{"compound": "Lu4Ca3O9", "space_group": "R32, no. 155", "method": "DFT-HSE06", "formation energy [eV per atom]": -3.3}
{"compound": "WF5", "space_group": "C2/c, no. 15", "system": "+2.4% biaxial strain in (001), no Poisson relaxation", "method": "r²SCAN+rVV10", "density of states within about 0.4 eV of the Fermi level [states/eV per atom]": 0.542, "energy relative to the unstrained cell [meV/atom]": 1.793, "mean in-plane stress, positive in tension [GPa]": 0.812}
{"compound": "TiWGe2Si2", "space_group": "C2", "method": "HSEsol", "theoretical band gap [eV]": 0.0}
{"compound": "MgHgSe2", "space_group": "C2/m", "method": "DFT-PBEsol", "theoretical smallest direct gap [eV]": 1.111}